| formula | symmetry | system | method | remark | formation enthalpy [eV] |
|---|---|---|---|---|---|
| Sr₂Rh₄Sn₃Bi | #115 | neutral Sn monovacancy (V_Sn) (4-fold site), 30-atom simulation cell, with respect to the elemental phases | GGA-PBEsol | - | 2.00 |
| Pd₂AuSnSb | #156 | neutral Sb monovacancy (V_Sb), 30-atom simulation cell, with respect to the elemental phases | PET-OMAD-S (machine-learned potential) | - | 1.65 |
| In₅Sn₂Bi₄ | #10 | neutral Bi on the Sn site (Bi_Sn), 33-atom simulation cell, with respect to the elemental phases | AM05 | doubtful: it includes the strain energy of another functional's geometry | 0.04 |
| Sc₃Ni₇P₄ | #12 | neutral Sc monovacancy (V_Sc) (16-fold site), 28-atom simulation cell, with respect to the elemental phases | PET-OMat-S (machine-learned potential) | - | 3.76 |
| LaRuPd₂Al₄ | #166 | neutral Pd on the Al site (Pd_Al) (13-fold site), 32-atom simulation cell, with respect to the elemental phases | rMS-RPBEl | doubtful: it includes the strain energy of another functional's geometry | 1.39 |
| La2Pd2PAsO2 | P4mm | neutral La vacancy (site 1 of 2), 32-atom cell, from the pure elements | r2SCAN+D3(BJ)+SOC | - | 7.76 |
| Pd3Au4AgSn8 | P-3m1 | neutral Ag-on-Au antisite (next to 2 Pd and 6 Sn), 48-atom cell, from the pure elements | SOGGA | doubtful: it includes the strain energy of another functional's geometry | 0.43 |
| CrTiCN | #2 | neutral Cr monovacancy (V_Cr) (next to 4 C and 2 N), 32-atom simulation cell, with respect to the elemental phases | r2SCAN-L | doubtful: it includes the strain energy of another functional's geometry | 3.58 |
| Sc₃Ru₃Ge₂Si | #189 | neutral Si on the Ru site (Si_Ru), 27-atom simulation cell, with respect to the elemental phases | rev-vdW-DF2 | doubtful: it includes the strain energy of another functional's geometry | 1.77 |
| CdZn₅S₅Se | #8 | neutral Zn monovacancy (V_Zn) (site 4 of 5), 36-atom simulation cell, with respect to the elemental phases | WC | doubtful: it includes the strain energy of another functional's geometry | 4.08 |
| CaLaGaSi | #38 | neutral Ca monovacancy (V_Ca), 28-atom simulation cell, with respect to the elemental phases | PET-OMat-S (machine-learned potential) | - | 2.17 |
| K₂SnSe₃ | #2 | neutral Se on the Sn site (Se_Sn), 36-atom simulation cell, with respect to the elemental phases | mBEEF | doubtful: it includes the strain energy of another functional's geometry | 2.21 |
| VOs | #221 | neutral vanadium monovacancy (v_V), supercell of 32 atoms, under osmium-rich conditions | SCAN+rVV10 | doubtful: it includes the strain energy of another functional's geometry | 1.03 |
| ZnO | #223 | neutral O monovacancy (V_O), supercell of 24 atoms, under zinc-rich conditions | vdW-DF3-opt2 | doubtful: it includes the strain energy of another functional's geometry | 0.95 |
| Ag₂GaAlO₄ | #82 | neutral H interstitial (Hᵢ), 32-atom simulation cell, with respect to the elemental phases | r²SCAN | - | 0.64 |
| Ti₃Al | #139 | neutral Al monovacancy (V_Al), supercell of 36 atoms, under titanium-rich conditions | PET-OMAD-S (machine-learned potential) | - | 2.06 |
| MgHf₃Pd₄ | #123 | neutral Hf monovacancy (V_Hf) (site 3 of 3), 32-atom simulation cell, with respect to the elemental phases | optB86b-vdW | doubtful: it includes the strain energy of another functional's geometry | 1.59 |
| Ti2RuPt5 | Pbam | neutral Ti vacancy, 32-atom cell, from the pure elements | GGA-PBEsol | - | 4.18 |
| Sr₂LaCu₉ | #12 | neutral Cu monovacancy (V_Cu) (site 3 of 3), 36-atom simulation cell, with respect to the elemental phases | GGA-PBEsol | - | 0.96 |
| La₃ScPd₁₂ | #123 | neutral Pd monovacancy (V_Pd) (site 3 of 5), 32-atom simulation cell, with respect to the elemental phases | GGA-PBEsol | - | 1.39 |
| Al₄Ta₂C₅ | #12 | neutral Al monovacancy (V_Al) (4-fold site), 33-atom simulation cell, with respect to the elemental phases | GGA-PBEsol | - | 4.58 |
| Si₄GeSn₃ | #156 | neutral Si monovacancy (V_Si) (site 3 of 4), 32-atom simulation cell, with respect to the elemental phases | SevenNet-l3i5 (machine-learned potential) | - | 1.21 |
| Cs₂Lu₂Bi₂S | #139 | neutral S monovacancy (V_S), 35-atom simulation cell, with respect to the elemental phases | PET-OMAD-S (machine-learned potential) | - | 4.01 |
| RuPtO₄ | #14 | neutral B interstitial (Bᵢ), 24-atom simulation cell, with respect to the elemental phases | OFR2 | doubtful: it includes the strain energy of another functional's geometry | -0.61 |
| TiCoAl | #63 | neutral Ti on the Al site (Ti_Al), 36-atom simulation cell, with respect to the elemental phases | GGA-PBEsol | - | 0.85 |
| Mg₃Ga₁₃ | #38 | neutral Ga monovacancy (V_Ga) (site 1 of 7), supercell of 32 atoms, under magnesium-rich conditions | GGA-PBEsol | doubtful | 0.24 |
| Ru₁₅Rh | #38 | neutral Rh on the Ru site (Rh_Ru) (site 11 of 11), supercell of 48 atoms, under ruthenium-rich conditions | PET-OMAD-S (machine-learned potential) | - | 0.04 |
| CoPd₂Ni₂ | #139 | neutral Pd monovacancy (V_Pd), 25-atom simulation cell, with respect to the elemental phases | MACE-MPA-0 (machine-learned potential) | - | 1.63 |
| MoVS₂Se₂ | #187 | neutral Mo on the Se site (Mo_Se), 24-atom simulation cell, with respect to the elemental phases | r2SCAN+rVV10 | doubtful | 3.84 |
| Ba₉In₄N | #2 | neutral Ba monovacancy (V_Ba) (3-fold site), 28-atom simulation cell, with respect to the elemental phases | GGA-PBEsol | - | 1.50 |
| ZnAs₂ | #98 | neutral As on the Zn site (As_Zn), supercell of 24 atoms, under zinc-rich conditions | HSE06 | doubtful: it includes the strain energy of another functional's geometry | 2.89 |
| La₂Rh₃ZnSi₄ | #115 | neutral Si monovacancy (V_Si) (site 2 of 3), 40-atom simulation cell, with respect to the elemental phases | GGA-PBEsol | - | 2.25 |